Relaxed structures from a DFT study of the aqueous equilibrium [Ag(C2H7NO)(H2O)]⁺ ⇌ [Ag(C2H7NO)(OH)] + H⁺; ligand, in any protonation state: ethanolamine

They can include metastable forms and fragments. Learned potentials proposed many of the starting structures.

A dissolved species (1 Ag, 2 C, 8 H, 1 N and 2 O atoms, singlet), relaxed in B3LYP-D4 in a continuum of water:
14
pbc="F F F"
Ag 1.297 0.643 -1.487
N 0.628 -0.93 -0.194
C 0.013 -0.532 1.093
C -1.18 0.385 0.896
O -2.216 -0.217 0.12
H -0.038 -1.502 -0.721
H 1.426 -1.543 -0.01
H -0.3 -1.431 1.652
H 0.769 -0.006 1.695
H -1.561 0.695 1.884
H -0.875 1.291 0.348
O 1.906 2.197 -2.722
H -2.585 -0.964 0.617
H 2.715 1.914 -3.172

A dissolved species (1 Ag, 2 C, 8 H, 1 N and 2 O atoms, singlet), relaxed in B3LYP-D4 in a continuum of water:
14
pbc="F F F"
Ag -1.937 0.332 -0.37
N -0.076 -0.292 -1.235
C 0.926 -0.907 -0.334
C 1.193 -0.062 0.901
O 1.735 1.223 0.595
H -0.288 -0.944 -1.994
H 0.336 0.526 -1.693
H 0.545 -1.886 -0.009
H 1.869 -1.071 -0.883
H 0.266 0.048 1.492
H 1.936 -0.58 1.526
O -3.773 0.959 0.37
H -3.751 0.846 1.332
H 1.02 1.809 0.302

A dissolved species (1 Ag, 2 C, 8 H, 1 N and 2 O atoms, singlet), relaxed in B3LYP-D4 in a continuum of water:
14
pbc="F F F"
Ag 0.447 -1.533 1.088
N 1.253 0.17 0.049
C 0.388 0.808 -0.97
C -0.936 1.291 -0.399
O -1.776 0.242 0.08
H 1.529 0.87 0.744
H 2.125 -0.132 -0.393
H 0.206 0.078 -1.774
H 0.903 1.677 -1.416
H -1.455 1.878 -1.176
H -0.756 1.956 0.461
O -0.323 -3.184 2.099
H 0.41 -3.792 2.271
H -2.016 -0.332 -0.664

A dissolved species (1 Ag, 2 C, 8 H, 1 N and 2 O atoms, singlet), relaxed in B3LYP-D4 in a continuum of water:
14
pbc="F F F"
Ag 0.725 -1.477 1.131
N 1.34 0.221 -0.04
C 0.374 0.745 -1.033
C -0.945 1.17 -0.406
O -1.683 0.095 0.172
H 1.608 0.974 0.601
H 2.203 -0.045 -0.521
H 0.196 -0.038 -1.786
H 0.801 1.62 -1.553
H -1.546 1.68 -1.179
H -0.762 1.889 0.408
O 0.278 -3.163 2.271
H -0.671 -3.135 2.461
H -1.917 -0.537 -0.525

A dissolved species with 12 outer waters (1 Ag, 2 C, 32 H, 1 N and 14 O atoms, singlet), relaxed in B3LYP-D4 in a continuum of water:
50
pbc="F F F"
Ag 3.091 0.865 -1.856
N 3.271 -0.536 -0.247
C 3.226 -0.031 1.146
C 2.338 1.19 1.32
O 0.995 0.99 0.905
H 2.531 -1.237 -0.389
H 4.143 -1.054 -0.378
H 2.889 -0.839 1.818
H 4.246 0.251 1.451
H 2.375 1.503 2.378
H 2.731 2.021 0.71
O 2.867 2.278 -3.389
H 0.525 0.326 1.466
H 3.101 1.879 -4.24
O 0.328 2.902 -3.227
H 0.286 3.815 -2.907
H 1.313 2.695 -3.326
O 4.433 4.331 -2.773
H 3.839 3.566 -3.039
H 4.061 5.102 -3.225
O -0.385 0.98 -1.431
H -0.159 1.724 -2.045
H 0.23 1.048 -0.661
O -2.312 0.094 4.104
H -2.736 -0.612 4.614
H -2.992 0.376 3.436
O -0.699 -0.808 2.052
H -1.343 -0.629 1.321
H -1.187 -0.546 2.87
O -2.44 -0.155 0.019
H -1.826 0.364 -0.551
H -2.626 -0.976 -0.496
O -3.967 0.886 2.091
H -4.846 0.446 2.086
H -3.491 0.532 1.306
O -2.642 -2.396 -1.586
H -1.748 -2.171 -1.958
H -2.507 -3.218 -1.09
O -0.201 -1.566 -2.478
H -0.222 -0.637 -2.144
H 0.405 -2.038 -1.859
O -6.482 -0.338 2.161
H -6.415 -1.306 2.133
H -7.016 -0.112 1.382
O 1.432 -2.845 -0.664
H 1.911 -3.638 -0.946
H 0.983 -3.091 0.187
O 0.133 -3.352 1.671
H -0.184 -2.438 1.894
H 0.744 -3.59 2.384

A dissolved species with 12 outer waters (1 Ag, 2 C, 34 H, 1 N and 15 O atoms, singlet), relaxed in B3LYP-D4 in a continuum of water:
53
pbc="F F F"
Ag 2.375 -2.335 2.449
N 2.456 -3.49 0.644
C 1.161 -3.955 0.088
C -0.016 -3.048 0.416
O 0.133 -1.72 -0.089
H 3.08 -4.292 0.754
H 2.921 -2.874 -0.041
H 0.936 -4.947 0.506
H 1.251 -4.065 -1.005
H -0.169 -3.005 1.508
H -0.921 -3.486 -0.033
O 1.94 -0.891 3.921
O 0.498 0.11 1.857
H 0.371 -1.088 0.639
H 2.74 -0.456 4.25
H -0.423 0.033 2.222
H 1.087 -0.126 2.626
O 1.28 -0.877 -2.44
H 1.355 0.104 -2.316
H 0.852 -1.205 -1.613
O 3.72 -1.805 -1.505
H 2.891 -1.441 -1.902
H 4.162 -1.036 -1.116
O -1.977 2.1 -0.39
H -1.047 2.232 -0.094
H -2.051 1.126 -0.571
O -1.935 -0.173 3.012
H -2.37 0.697 2.86
H -1.508 -0.144 3.899
O -2.054 4.542 -4.618
H -1.691 5.394 -4.329
H -3.016 4.667 -4.592
O -1.193 2.394 -3.095
H -1.595 2.44 -2.199
H -1.52 3.176 -3.598
O -2.2 -0.562 -1.019
H -1.996 -0.528 -1.982
H -1.405 -1 -0.636
O -0.314 -0.417 5.258
H 0.565 -0.582 4.8
H -0.171 0.371 5.802
O 1.389 1.854 -2.19
H 0.538 2.112 -2.613
H 1.241 2.058 -1.238
O 0.674 2.355 0.44
H 0.944 3.114 0.978
H 0.688 1.562 1.044
O -1.266 -0.325 -3.666
H -1.257 0.657 -3.591
H -0.367 -0.594 -3.379
O -3.149 2.168 2.127
H -2.759 2.2 1.217
H -2.879 3.001 2.542

A dissolved species (1 Ag, 2 C, 11 H, 1 N and 3 O atoms, charge +1, singlet), relaxed in B3LYP-D4 in a continuum of water:
18
pbc="F F F"
Ag 0.907 0.68 -1.288
N 1.019 0.686 0.876
C -0.239 0.904 1.626
C -1.387 0.069 1.089
O -1.107 -1.333 1.083
H 1.714 1.373 1.177
H 1.41 -0.226 1.128
H -0.516 1.966 1.544
H -0.08 0.678 2.695
H -2.293 0.279 1.681
H -1.595 0.337 0.04
O 0.897 0.79 -3.49
O 0.286 -2.125 -1.18
H -0.954 -1.642 1.99
H 0.246 0.182 -3.881
H 0.659 1.669 -3.828
H -0.155 -1.912 -0.326
H 1.19 -2.373 -0.935

A dissolved species (1 Ag, 2 C, 9 H, 1 N and 2 O atoms, charge +1, singlet), relaxed in B3LYP-D4 in a continuum of water:
15
pbc="F F F"
Ag -1.085 -1.176 -0.071
N 0.651 -0.547 -1.212
C 1.002 0.882 -1.048
C 1.095 1.283 0.412
O -0.199 1.188 1.013
H 0.487 -0.751 -2.201
H 1.446 -1.131 -0.936
H 1.968 1.1 -1.532
H 0.228 1.484 -1.549
H 1.471 2.319 0.471
H 1.809 0.628 0.94
O -2.888 -1.91 0.953
H -0.107 1.234 1.976
H -3.005 -2.872 0.878
H -2.872 -1.73 1.908

A dissolved species (1 Ag, 2 C, 13 H, 1 N and 4 O atoms, charge +1, singlet), relaxed in B3LYP-D4 in a continuum of water:
21
pbc="F F F"
Ag -0.932 1.35 -0.465
N -1.816 -0.368 0.563
C -1.189 -1.702 0.414
C 0.157 -1.825 1.099
O 1.162 -1.041 0.434
H -2.778 -0.42 0.219
H -1.898 -0.142 1.559
H -1.844 -2.472 0.857
H -1.09 -1.925 -0.659
H 0.454 -2.885 1.082
H 0.08 -1.505 2.153
O -0.438 3.255 -1.547
O 0.798 -0.114 -2.173
O 1.293 1.625 1.23
H 2.036 -1.406 0.642
H 0.206 3.789 -1.053
H -0.01 3.075 -2.401
H 1.516 0.521 -2.32
H 0.997 -0.516 -1.3
H 1.98 2.036 0.684
H 1.316 0.673 0.983

A dissolved species (1 Ag, 2 C, 11 H, 1 N and 3 O atoms, charge +1, singlet), relaxed in B3LYP-D4 in a continuum of water:
18
pbc="F F F"
Ag 0.881 0.635 -1.27
N 0.957 0.677 0.898
C -0.304 0.951 1.624
C -1.474 0.155 1.075
O -1.246 -1.257 1.081
H 1.671 1.345 1.2
H 1.312 -0.244 1.17
H -0.539 2.021 1.526
H -0.172 0.731 2.697
H -2.38 0.401 1.655
H -1.659 0.424 0.023
O 0.81 0.778 -3.472
O 0.125 -2.075 -1.184
H -1.115 -1.567 1.991
H 1.441 1.419 -3.84
H 1.02 -0.065 -3.906
H -0.311 -1.871 -0.326
H 0.98 -2.46 -0.943

A dissolved species with 12 outer waters (1 Ag, 2 C, 35 H, 1 N and 15 O atoms, charge +1, singlet), relaxed in B3LYP-D4 in a continuum of water:
54
pbc="F F F"
Ag 0.722 2.751 -1.509
N 0.719 3.209 0.591
C -0.52 3.646 1.273
C -1.771 2.93 0.796
O -1.707 1.508 0.918
H 1.444 3.912 0.755
H 1.074 2.35 1.04
H -0.665 4.721 1.088
H -0.405 3.508 2.362
H -2.635 3.32 1.361
H -1.942 3.134 -0.273
O 0.831 2.244 -3.615
O -0.342 0.029 -0.857
H -1.419 1.208 1.814
H 1.726 2.456 -3.989
H 0.72 1.262 -3.684
H -0.811 0.639 -0.235
H 0.401 -0.357 -0.343
O 1.582 -1.49 0.499
H 1.617 -2 -0.346
H 0.837 -1.88 1.015
O 0.367 -0.448 -3.399
H -0.016 -0.24 -2.509
H -0.381 -0.739 -3.942
O -2.185 -1.955 -0.446
H -1.522 -1.276 -0.723
H -2.96 -1.416 -0.162
O -0.699 -2.305 1.885
H -0.588 -3.278 1.989
H -1.305 -2.211 1.112
O 1.405 -2.801 -1.938
H 0.611 -3.343 -1.727
H 1.079 -2.086 -2.521
O -0.835 -4.26 -1.051
H -1.471 -3.524 -0.892
H -1.275 -4.857 -1.675
O 1.756 0.841 2.028
H 1.847 0.081 1.414
H 0.927 0.645 2.52
O -3.967 -0.049 0.486
H -3.223 0.585 0.624
H -4.533 0.368 -0.181
O -0.323 -5.035 1.574
H -0.527 -4.897 0.62
H -1.016 -5.631 1.897
O -0.726 0.164 3.084
H -0.769 -0.782 2.804
H -1.001 0.187 4.013
O 3.264 2.927 -4.586
H 3.981 2.425 -4.166
H 3.368 2.749 -5.535
O 3.947 1.368 3.599
H 3.158 1.131 3.052
H 4.158 0.561 4.09

A dissolved species with 12 outer waters (1 Ag, 2 C, 33 H, 1 N and 14 O atoms, charge +1, singlet), relaxed in B3LYP-D4 in a continuum of water:
51
pbc="F F F"
Ag 0.555 -1.104 -0.505
N 2.014 -0.729 -2.06
C 2.502 0.663 -2.183
C 2.679 1.348 -0.839
O 1.404 1.538 -0.233
H 1.589 -1.014 -2.953
H 2.803 -1.358 -1.891
H 3.461 0.686 -2.724
H 1.769 1.227 -2.779
H 3.178 2.32 -0.998
H 3.32 0.739 -0.179
O -0.746 -1.729 1.115
H 1.461 1.538 0.757
H -1.546 -2.293 0.914
H -1.041 -0.932 1.631
O -1.208 0.582 2.381
H -0.267 0.883 2.495
H -1.615 0.614 3.26
O -2.776 -3.387 0.65
H -3 -3.877 1.456
H -3.626 -2.99 0.337
O -2.938 -0.707 -1.596
H -2.291 -1.396 -1.375
H -2.785 0.012 -0.92
O -0.664 2.562 -1.562
H -0.576 3.519 -1.689
H 0.154 2.268 -1.079
O -2.564 1.371 0.07
H -2.093 1.145 0.903
H -1.918 1.89 -0.461
O -1.427 0.712 -3.506
H -2.013 0.178 -2.926
H -1.085 1.412 -2.906
O 2.926 -0.987 2.326
H 3.205 -1.025 1.398
H 2.322 -1.763 2.441
O -4.98 -2.16 -0.45
H -5.472 -1.599 0.169
H -4.367 -1.545 -0.921
O 1.15 -3.053 2.608
H 0.847 -3.162 3.522
H 0.394 -2.635 2.131
O 1.398 1.261 2.423
H 1.975 0.456 2.48
H 1.795 1.947 3.011
O 2.513 3.197 4.041
H 2.794 3.976 3.536
H 1.896 3.547 4.703
O 0.383 -1.072 -4.52
H 0.762 -0.684 -5.323
H -0.252 -0.39 -4.182

A dissolved species with 12 outer waters (1 Ag, 2 C, 37 H, 1 N and 16 O atoms, charge +1, singlet), relaxed in B3LYP-D4 in a continuum of water:
57
pbc="F F F"
Ag -1.307 0.053 0.491
N -1.991 -1.548 1.767
C -1.272 -2.84 1.798
C 0.163 -2.718 2.274
O 0.977 -2.005 1.335
H -2.962 -1.721 1.497
H -2.041 -1.144 2.713
H -1.787 -3.536 2.481
H -1.297 -3.281 0.79
H 0.567 -3.733 2.412
H 0.194 -2.204 3.252
O -0.867 1.861 -0.633
O 0.125 -1.721 -1.255
O 1.677 0.51 2.256
H 1.898 -2.366 1.364
H -0.606 2.558 0.035
H -0.046 1.722 -1.185
H 0.864 -1.346 -1.781
H 0.486 -1.906 -0.358
H 1.963 1.077 1.506
H 1.392 -0.349 1.868
O 0.046 3.59 1.192
H 0.968 3.338 0.963
H -0.127 3.112 2.035
O 0.289 3.422 -3.981
H 0.585 4.342 -3.9
H -0.619 3.408 -3.591
O -0.864 -3.502 -3.03
H -0.536 -4.397 -2.853
H -0.517 -2.944 -2.286
O -4.432 1.047 2.303
H -3.985 1.227 1.46
H -4.915 1.865 2.499
O -0.256 1.944 3.434
H 0.131 2.337 4.231
H 0.46 1.363 3.05
O -2.166 3.1 -2.754
H -1.82 2.679 -1.933
H -2.602 3.913 -2.457
O 0.567 -2.147 -4.955
H 1.08 -2.761 -5.503
H 0.046 -2.721 -4.338
O -2.421 0.322 4.147
H -1.658 0.897 3.915
H -3.142 0.622 3.553
O 2.405 2.374 0.305
H 3.322 2.685 0.261
H 2.141 2.164 -0.625
O 1.352 1.717 -2.118
H 1.089 2.338 -2.841
H 1.585 0.857 -2.542
O 1.981 -0.752 -3.101
H 1.548 -1.243 -3.848
H 2.902 -1.05 -3.08
O 3.492 -2.992 1.427
H 3.841 -3.184 0.542
H 4.104 -2.333 1.792

A dissolved species with 12 outer waters (1 Ag, 2 C, 37 H, 1 N and 16 O atoms, charge +1, singlet), relaxed in B3LYP-D4 in a continuum of water:
57
pbc="F F F"
Ag 2.754 1.289 0.529
N 2.24 1.006 2.61
C 0.919 1.5 3.066
C -0.213 1.055 2.156
O -0.302 -0.364 2.032
H 2.971 1.415 3.196
H 2.295 -0.003 2.769
H 0.944 2.6 3.077
H 0.73 1.154 4.096
H -1.162 1.466 2.541
H -0.06 1.452 1.141
O 3.234 1.431 -1.597
O 1.237 -1.093 -0.116
H -0.67 -0.763 2.87
H 2.388 1.326 -2.068
H 3.591 2.33 -1.856
H 0.677 -1.017 0.687
H 1.02 -1.948 -0.549
O 0.4 0.689 -1.989
H -0.586 0.731 -1.934
H 0.666 0.068 -1.26
O -2.48 -0.957 0.439
H -2.314 -1.77 -0.106
H -1.646 -0.784 0.938
O -2.343 0.683 -1.72
H -2.467 0.181 -0.872
H -2.863 1.496 -1.637
O -0.36 -3.94 4.62
H -0.829 -4.473 5.282
H -0.351 -4.496 3.824
O -3.879 -1.587 2.73
H -3.463 -1.403 1.851
H -4.267 -2.471 2.647
O 0.381 -1.42 -3.776
H 0.941 -1.325 -4.561
H 0.496 -0.589 -3.251
O -2.15 -3.073 -1.263
H -1.191 -3.269 -1.349
H -2.349 -2.574 -2.09
O 4.176 3.842 -2.203
H 3.362 4.409 -2.227
H 4.553 3.891 -3.095
O 0.476 3.251 -0.824
H 0.478 2.361 -1.245
H -0.441 3.4 -0.551
O -2.439 -1.448 -3.533
H -2.515 -0.629 -2.997
H -1.489 -1.476 -3.776
O 0.597 -3.25 -1.737
H 0.623 -2.713 -2.566
H 1.145 -4.032 -1.902
O -1.499 -1.439 4.161
H -1.145 -2.343 4.323
H -2.382 -1.57 3.741
O 1.846 5.234 -2.073
H 1.276 4.532 -1.668
H 1.442 5.426 -2.933

A dissolved species (1 Ag, 2 C, 8 H, 1 N and 2 O atoms, singlet), relaxed in B3LYP-D4 in a continuum of water:
14
pbc="F F F"
Ag 1.298 -0.773 1.43
N 0.01 -1.11 -0.251
C -1.11 -0.164 -0.454
C -0.627 1.27 -0.583
O 0.276 1.451 -1.673
H -0.363 -2.06 -0.173
H 0.598 -1.117 -1.089
H -1.791 -0.233 0.408
H -1.678 -0.445 -1.359
H -1.503 1.935 -0.684
H -0.076 1.567 0.324
O 2.569 -0.407 3.033
H -0.2 1.294 -2.504
H 2.598 -1.21 3.574

A dissolved species (1 Ag, 2 C, 8 H, 1 N and 2 O atoms, singlet), relaxed in B3LYP-D4 in a continuum of water:
14
pbc="F F F"
Ag 0.068 1.916 0.345
N 0.775 0.276 -0.842
C 0.814 -1.064 -0.21
C -0.508 -1.44 0.437
O -1.584 -1.538 -0.497
H 1.712 0.515 -1.179
H 0.192 0.238 -1.684
H 1.592 -1.055 0.569
H 1.09 -1.823 -0.961
H -0.4 -2.431 0.903
H -0.76 -0.715 1.233
O -0.628 3.47 1.532
H -0.456 4.299 1.062
H -1.907 -0.648 -0.708

A dissolved species (1 Ag, 2 C, 8 H, 1 N and 2 O atoms, singlet), relaxed in B3LYP-D4 in a continuum of water:
14
pbc="F F F"
Ag -0.867 0.572 -1.788
N -1.085 -0.685 -0.065
C 0.15 -1.192 0.577
C 1.096 -0.075 0.958
O 0.457 0.772 1.914
H -1.635 -0.166 0.624
H -1.671 -1.48 -0.333
H 0.662 -1.861 -0.13
H -0.111 -1.779 1.474
H 1.374 0.506 0.058
H 2.016 -0.517 1.379
O -0.679 1.72 -3.509
H 1.029 1.535 2.088
H -0.736 2.65 -3.246

A dissolved species (1 Ag, 2 C, 8 H, 1 N and 2 O atoms, singlet), relaxed in B3LYP-D4 in a continuum of water:
14
pbc="F F F"
Ag 1.448 0.668 -1.092
N 0.55 -1.111 -0.281
C -0.395 -0.932 0.844
C -1.565 -0.027 0.493
O -1.191 1.321 0.213
H 0.08 -1.609 -1.042
H 1.312 -1.726 0.016
H 0.16 -0.511 1.697
H -0.803 -1.908 1.158
H -2.073 -0.398 -0.412
H -2.291 -0.061 1.324
O 2.316 2.386 -1.884
H -0.8 1.711 1.01
H 3.251 2.197 -2.046

A dissolved species with 12 outer waters (1 Ag, 2 C, 32 H, 1 N and 14 O atoms, singlet), relaxed in B3LYP-D4 in a continuum of water:
50
pbc="F F F"
Ag -0.016 -1.374 1.662
N -1.274 -2.266 0.165
C -2.486 -1.509 -0.227
C -2.224 -0.017 -0.316
O -1.202 0.308 -1.26
H -1.541 -3.209 0.458
H -0.671 -2.399 -0.649
H -3.26 -1.676 0.537
H -2.87 -1.888 -1.19
H -3.159 0.503 -0.579
H -1.895 0.353 0.669
O 1.211 -0.347 3.024
H -1.614 0.647 -2.1
H 1.141 -0.738 3.907
O -2.35 1.332 -3.446
H -2.334 2.309 -3.265
H -1.8 1.21 -4.235
O 2.85 0.659 -0.526
H 3.114 0.257 0.336
H 2.089 1.249 -0.316
O 3.525 -0.518 1.886
H 4.188 -0.031 2.398
H 2.653 -0.436 2.404
O 3.901 -3.29 1.762
H 3.779 -2.315 1.805
H 3.032 -3.645 1.472
O 1.378 -3.612 -1.717
H 0.659 -3.99 -2.244
H 1.295 -2.626 -1.83
O 0.167 2.067 2.586
H 0.548 1.174 2.83
H -0.798 1.987 2.749
O -2.355 3.963 -2.768
H -1.559 4.181 -2.218
H -2.326 4.581 -3.514
O -0.208 4.504 -1.167
H 0.101 3.646 -0.768
H 0.554 4.841 -1.662
O 1.18 -0.942 -2.017
H 0.315 -0.571 -1.734
H 1.845 -0.439 -1.484
O 1.438 -4.356 0.909
H 1.374 -4.113 -0.049
H 1.487 -5.323 0.919
O 0.531 2.125 -0.101
H 0.357 2.101 0.879
H -0.099 1.483 -0.507
O -2.612 1.815 3.001
H -3.002 2.615 3.387
H -3.059 1.717 2.145

A dissolved species with 12 outer waters (1 Ag, 2 C, 34 H, 1 N and 15 O atoms, singlet), relaxed in B3LYP-D4 in a continuum of water:
53
pbc="F F F"
Ag 1.908 -0.468 0.501
N 1.933 -0.945 -1.584
C 0.778 -1.727 -2.1
C -0.392 -1.854 -1.136
O -1.007 -0.592 -0.858
H 2.796 -1.484 -1.72
H 2.034 -0.075 -2.12
H 1.117 -2.747 -2.336
H 0.425 -1.273 -3.04
H -0.06 -2.315 -0.191
H -1.142 -2.522 -1.591
O 1.538 -0.257 2.563
O -1.014 0.02 1.785
H -1.005 -0.398 0.118
H 1.701 0.661 2.85
H -1.089 1.003 1.825
H -0.099 -0.159 2.161
O 1.539 2.554 3.339
H 0.683 2.698 2.871
H 2.176 3.106 2.862
O 1.949 1.562 -3.341
H 1.025 1.679 -3.009
H 2.45 2.285 -2.936
O -3.094 1.886 -3.28
H -3.583 2.653 -2.947
H -3.391 1.123 -2.716
O -3.607 -0.308 -1.76
H -2.69 -0.446 -1.426
H -4.15 -0.187 -0.945
O -0.542 1.713 -2.238
H -0.655 0.864 -1.743
H -1.414 1.862 -2.677
O 4.227 -2.887 -1.316
H 3.875 -3.154 -0.432
H 5.087 -2.483 -1.129
O -0.86 2.771 1.947
H -1.574 3.333 2.283
H -0.602 3.15 1.063
O -3.32 -1.278 2.321
H -2.45 -0.814 2.212
H -3.542 -1.188 3.26
O 0.014 3.658 -0.439
H -0.215 2.971 -1.119
H -0.389 4.479 -0.757
O -5.056 -0.056 0.597
H -4.452 -0.467 1.267
H -5.145 0.868 0.874
O 3.086 -3.704 1.057
H 3.136 -3.151 1.88
H 3.384 -4.585 1.327
O 3.127 -2.181 3.328
H 4.006 -1.812 3.5
H 2.544 -1.386 3.093
